amorphous GaZnO_x (Ga/Zn = 1/2), hydroxyl's O at interstitial H (charge -1; with two electrons trapped on metals) by r2SCAN ΔSCF (remark: a learned potential made the glass; without the cell's charged background, about 0.2 eV higher per unit of positive charge; some sites may ionize in a larger cell; some sites aren't minima in HSE06; most sites include a lasting rearrangement of the glass; most sites are probably less stable than at charge +1) => core-level O 1s binding-energy shift (relative to its element's mean in the defect-free film, mean over 32 sites) 1.02 eV, core-level O 1s binding-energy shift (relative to its element's mean in the defect-free film, lowest of 32 sites) 0.02 eV, core-level O 1s binding-energy shift (relative to its element's mean in the defect-free film, highest of 32 sites) 2.36 eV, core-level O 1s binding-energy shift (relative to its element's mean in the defect-free film, mean over the 3 sites where it's bonded to 2 Ga) 1.28 eV, core-level O 1s binding-energy shift (relative to its element's mean in the defect-free film, mean over the 5 sites where it's bonded to 1 Ga and 1 Zn) 1.22 eV, core-level O 1s binding-energy shift (relative to its element's mean in the defect-free film, mean over the 10 sites where it's bonded to 1 Ga and 2 Zn) 1.22 eV
CH2CH2OH adsorbed on Ru(0001) precovered with 0.6 cymene per nm², 1.59 nm² cell, cymene: p-cymene by RPBE//rev-vdW-DF2 (remark: the same calculation in rev-vdW-DF2 missed its lab check on clean surfaces; the clean surface's cell may differ in width) => change in adsorption energy from the clean surface (positive if weaker) 0.13 eV
α-aluminium oxide, germanium–zirconium complex (Ge_Al–Zr_Al), charge 0, atom: Zr with 6 O at 2.05 to 2.14 Å and 1 Ge at 2.55 Å, part of the defect by PBEsol ΔSCF on r2SCAN geometries (remark: such values missed their lab check, which had only other elements) => core-level Zr 3d binding-energy shift (relative to Zr on Al's site at charge +1) -1.83 eV
net deposition reaction TiCl4 (g) + 2 SiH3CH3 (g) -> TiSi2 (s) + 2 CH4 (g) + 4 HCl (g) by r2SCAN+rVV10//rev-vdW-DF2 (remark: this method missed its lab check, putting depositions too far uphill) => electronic reaction energy 2.49 eV, reaction free energy with each gas at 1 bar (200 °C) 0.96 eV, reaction free energy with each gas at 1 bar (300 °C) 0.64 eV, reaction free energy with each gas at 1 bar (400 °C) 0.31 eV
dehydroxylated α-quartz SiO2(0001) with a siloxane-bridge termination, band of the Si-O stretch of O bonded to Hf and Si (one mode per cell) at the reacting site after the step HfCl4 → HfCl3* + Cl*, 1.4 nm² cell by rev-vdW-DF2 (remark: not checked against measurements; the product may have lower forms) => infrared intensity (per cell, field normal to the surface) 200 km/mol
bare monoclinic HfO2(001), N atom (bonded to 2 H and N, and to Hf of the surface; donating an H bond to O; one of 2 alike) of intact adsorbed N2H4, coverage 0.95 per nm² by HSE06 ΔSCF on r2SCAN+rVV10 geometries (remark: not checked against measurements; the surface is metastable, as it has a lower form) => core-level N 1s binding-energy shift (relative to N bonded to 2 H and N in gaseous N2H4) 1.10 eV
the gas-phase dissociative electron attachment e⁻ + BMe2(SiMe3) → BMe2 + SiMe3⁻ by ωB97M-V//ωB97X-D3(BJ) (remark: not checked against measurements) => thermochemical threshold energy at 0 K 2.79 eV
cubic diamond (carbon), boron–magnesium complex (B_C–Mg_C), charge +1, C3v symmetry, local vibrational mode: the only one, 2-fold degenerate by RPBE at r2SCAN's lattice => harmonic wavenumber 1368 cm-1